First-principles data

When an O atom (bonded to 2 In and 2 Ga; to 3 In and 1 Ga without the defect; 3.23 Å from the defect) at interstitial H (charge -1; as a hydroxyl; nearest metals Ga at 2.4 Å, Zn at 2.6 Å, Ga at 2.6 Å, Ga at 2.6 Å and In at 2.9 Å) in amorphous InGaZnO_x (In/Ga/Zn molar ratio 2/1/1) is calculated with r²SCAN (remark: not checked against measurements; a learned potential made the glass; the structure isn't a minimum in HSE06; metals trap two of the electrons, and in HSE06 such forms are almost never as stable as charge +1; includes a lasting rearrangement of the glass; without the cell's charged background, about 0.2 eV higher per unit of positive charge; with the core hole its sign may differ), the initial-state O 1s core-level shift (CLS) from the mean O binding energy in the defect-free film is -0.07 eV and the initial-state O 1s core-level binding energy shift relative to the same atom in the defect-free structure is -0.25 eV.

When an O atom (bonded to 1 In, 1 Ga and 1 Zn; 2.95 Å from the defect) at an O vacancy (charge 0; the missing O was bonded to 2 In and 2 Zn; nearest metals In at 1.4 Å, Zn at 2.2 Å, Zn at 2.6 Å, Zn at 2.6 Å and In at 2.7 Å) in amorphous InGaZnO_x (In/Ga/Zn molar ratio 5/1/6) is calculated with r²SCAN (remark: not checked against measurements; a learned potential made the glass; with the core hole its sign may differ), the initial-state O 1s core-level shift (CLS) from the mean O binding energy in the defect-free film is 0.17 eV and the initial-state O 1s core-level binding energy shift relative to the same atom in the defect-free structure is 0.26 eV.